single Co adatom on the Cu_0.75Au_0.25 top layer of Cu(111) / r2SCAN+rVV10 (remark: not checked against measurements; the added element's arrangement is assumed) / hopping barrier along the easiest diffusion direction: 0.294 eV